crystal  space group  method  result
Mn2CeGe4O12  P4/nbm  r2SCAN+U  energy separation to the next valence band of the same spin 0.00 eV
MoBaAsO6  P312  r2SCAN+U  energy separation to the next valence band of the same spin 1.44 eV
Mn2Na2Cl3F3  R32  r2SCAN+U  energy separation to the next valence band of the same spin 0.00 eV
Al2Ga2Fe2Ba3O12  P21  r2SCAN+U  energy separation to the next valence band of the same spin 0.01 eV
YbLa3O4Se3  Amm2  r²SCAN  energy separation to the next valence band of the same spin 0.00 eV
Y4Cu6MnS10  P-1  r²SCAN  energy separation to the next valence band of the same spin 0.01 eV
Li2MnV(PO4)2F2  P-1  r2SCAN+U  energy separation to the next valence band of the same spin 0.28 eV
K2(PF6)F2  C2/m  r²SCAN  energy separation to the next valence band of the same spin 0.26 eV; energy separation between the spin-up and spin-down valence-band maxima 0.48 eV
VAgTl2Cl6  C2/m  r2SCAN+U+rVV10  energy separation to the next valence band of the same spin 0.00 eV
MoCuRbBr6  C2  r2SCAN+U+rVV10  energy separation to the next valence band of the same spin 0.12 eV
ReMoNa2O6  P21/c  r2SCAN+U  energy separation to the next valence band of the same spin 0.00 eV
NpSm2Tl2S6  C2/m  r2SCAN+rVV10  energy separation to the next valence band of the same spin 0.02 eV
double perovskite CrMnLa2O6  -  r2SCAN+U  energy separation to the next valence band of the same spin 0.64 eV
Cu2PdF6  C2/c  r²SCAN  energy separation to the next valence band of the same spin 0.01 eV
Co2MgKCl8  P-1  r2SCAN+U+rVV10  energy separation to the next valence band of the same spin 0.11 eV
CoPaNpS4  P-1  r²SCAN  energy separation to the next valence band of the same spin 0.55 eV